Calculated properties

| Crystal | Symmetry | Case | Theory | Remark | Electron affinity [eV] |
|---|---|---|---|---|---|
| BeP$_2$Sr$_2$ | #36 | (100) face, thickness t = 3.9 Å | DFT-PBEsol | - | 2.74 |
| C$_2$Ge$_3$ | #44 | (110) face, thickness t = 11.4 Å | HISS+SOC | doubtful: this k-mesh is coarse for a metal | 4.32 |
| HfS$_2$Se$_2$Zr | #6 | freestanding sheet, 1L nanosheet | optB88-vdW | doubtful | 5.34 |
| ScInTe3 | Cmc21 | sheet, 1 layer | DFT (LDA) | - | 4.91 |
| GaInS$_2$Se | #36 | freestanding sheet, 1L nanosheet | HSEsol | - | 4.34 |
| cubic rubidium lithium aluminum hydride Rb$_2$LiAlH$_6$(1 1 0) surface | Fm-3m, #225 | 5.6 Å slab | TM | - | 1.81 |
| ordered Cs$_{0.4}$Li$_{0.6}$At | #12 | (010) face, thickness t = 7.2 Å | HSEsol | - | 2.03 |
| Mg$_3$MnO$_4$ | #139 | (100) face, thickness t = 8.5 Å | DFT-HSE06 | not the ground state | 1.54 |